Simulation summary

compound & space group & functional & result \\
\hline
CaLa2ZrO6 & P21/c, no. 14 & DFT-PBEsol & density 5.854 g/cc; average nearest-neighbour interatomic distance 2.167 Å; cell parameter a 5.758 Å; unit cell dimension b 5.982 Å; c-axis length 10.10 Å; conventional-cell β 124.5 ° \\
Mo3Mn3IrPd & Pm, no. 6 & DFT (LDA) & density 11.93 g/cc; average nearest-neighbour interatomic distance 2.513 Å; cell parameter a 5.340 Å; unit cell dimension b 4.203 Å; c-axis length 5.347 Å; conventional-cell β 119.4 ° \\
GeSb2Se2Te2 & I-4m2, no. 119 & DFT-r2SCAN & density 5.891 g/cc; average nearest-neighbour interatomic distance 2.904 Å; cell parameter a 5.874 Å; c-axis length 11.91 Å; mean distance d_avg of the 6 nearest atoms from the Sb site 2.939 Å \\
ZrMoS4 & Cm, no. 8 & r²SCAN+D3(BJ) & density 4.427 g/cc; average nearest-neighbour interatomic distance 2.447 Å; cell parameter a 12.20 Å; unit cell dimension b 3.336 Å; c-axis length 5.906 Å; conventional-cell β 100.1 ° \\